First-principles data

According to r²SCAN+SOC, Sc3Pd2Al3Si(10-10) surface (P-62m, #189) (18.4 Å film) has a density of states within about 0.2 eV of the Fermi energy of 0.440 states/eV per atom.
According to BEEF-vdW, a (100) film of Sr6MgAg (about 9 Å thick ({110} on the underlying tetragonal axes)) has a work function φ of 2.82 eV.
At the r²SCAN level, Hf3MoRu2(110) surface (P4/mmm, #123) (9.1 Å film) shows a density of states within about 0.2 eV of the Fermi energy of 0.969 states/eV per atom.
At the LDA level, CePd2Si2(100) surface (I4/mmm, #139) (8.3 Å film) shows a total magnetic moment per atom of 0.11 μB per atom.
At the r²SCAN+rVV10 level, Fe6CoPtNi4 (Cm, #8) shows a density of states within about 0.4 eV of the Fermi energy of 0.740 states/eV per atom, a spin polarization near the Fermi level of -64.06 % and a largest atomic spin magnetic moment of 3.032 Bohr magnetons.
According to PBEsol, HfTi4C5 (I4/m) has an elastic stiffness c33 of 539.0 GPa, an elastic stiffness c44 of 169.2 GPa, a VRH Poisson's ratio of 0.213, a polycrystalline P-wave velocity of 8.586 km s⁻¹, a speed of sound (shear waves, polycrystal) of 5.186 km s⁻¹ and a θ_D^el of 782.0 K.
At the r²SCAN level, Ga substituting for Zn (site 2 of 3) in Sr2Zn4AlSn3 (C222) (1 in 12) shows an a-axis length of 6.390 angstrom, a lattice parameter b of 6.423 angstrom, a c of 11.38 angstrom, an avg. dopant–NN distance (4 neighbors) of 2.760 angstrom and a per-atom volume change ΔV/V_0 of 0.762 %.
At the r²SCAN level, Cd5OS4 (I-4m2) shows a reciprocal of the direction-averaged inverse hole effective mass of 0.358 m_e.
According to HSE06, Ta4WCr(110) surface (P4/mmm, #123) (9.0 Å film) has a calculated electronic band gap of 0.00 eV.
At the vdW-DF2 level, Y2Sc3GaN6(100) surface (C2/m, #12) (6.9 Å film) shows an E_vac − E_CBM of 2.59 eV.
According to r²SCAN, Cs2LiIrBr6(11-20) surface (P-3m1, #164) (7.4 Å film) has an ionization potential of 5.44 eV.
At the rMS-RPBEl level, Cd substituting for Al (site 1 of 4) in Ti5Mo3Al4N4 (P3m1) (8.33% Cd) shows a density of states within about 0.4 eV of the Fermi energy of 0.555 states/eV per atom.
According to LDA, NbMo3S4Se4 (Cm, #8) has a density of states within about 0.4 eV of the Fermi energy of 0.332 states/eV per atom.
According to N12-SX, Pb4SnSSe4(100) surface (I4/m, #87) (14.3 Å film) has an ionization potential of 4.45 eV.
At the PBEsol level, CaIrIn2 (Cmcm) shows a formation energy of -0.46 eV atom⁻¹.
At the PBEsol level, La2Ni2AsP(11-20) surface (P-6m2, #187) (4.1 Å film) shows a specific surface energy of 1.38 J/m².